Simulation summary

Calculations on monoclinic TaPTe [C2/m] with HSE06 yield a computed band gap of 0.00 eV.
With HSE06, we obtain for orthorhombic Ta4NbMo2 [Cmmm] (remark: doubtful: differences from other cells or methods may come from unequal k-meshes, smearings or other settings) a largest normal-mode wavenumber at the simulation cell's Brillouin-zone center of 322.2 cm^-1.
Calculations on monoclinic Zr2V2CN3 [Pm] with r2SCAN yield a ρ of 6.646 g/cm^3, a mean NN distance of 2.107 Å, a unit-cell edge length a of 5.346 Å, a cell parameter along the b axis of 3.096 Å, a lattice parameter c of 5.470 Å and an interaxial angle β in the conventional cell of 110.9 degrees.
With PBEsol, we obtain for orthorhombic BeSiN2 (+0.8% biaxial strain in the (001) plane) a lowest zone-centre optic mode frequency (negative when imaginary) of 288.1 cm^-1, an average electronic part of the relative permittivity of 4.610 and a polarization-averaged long-wavelength refractive index of 2.147.
Calculations on rhombohedral Hg5Se2Te3 [R3m] (+1.5% uniaxial strain along [1-100], other dimensions held) with r2SCAN yield a mean NN distance of 2.766 Å, a shortest Se–neighbor distance in the first coordination shell of 2.680 Å and a longest Se–X distance (X = first-shell neighbor) of 2.760 Å.
Calculations on hexagonal RuIr [P-6m2] with OFR2 yield a V/N of 13.8 Å^3/atom.
Calculations on triclinic Rh2Cl2I3Br [P1] with rVV10 yield a V/N of 29.0 Å^3/atom.
Calculations on ZrNbSiC [P-6m2] (on the lattice of ZrNbAlC) with r2SCAN yield a mean NN distance of 2.420 Å and an average Si-site bond length (12 nearest neighbors) of 3.053 Å.
With PBEsol, we obtain for tetragonal Al2CO [I-42d] (+2% uniaxial strain along [100]) a V/N of 11.3 Å^3/atom.
Calculations on CaCsSCl [R3m] with rVV10 yield a V/N of 30.6 Å^3/atom.
Calculations on Sn2PbTe3 [P6322] with r²SCAN-L yield a computed band gap of 0.00 eV.
Calculations on monoclinic LuSbCl6 [C2] with rVV10 yield a lowest zone-centre optic mode frequency (negative when imaginary) of 40.30 cm^-1.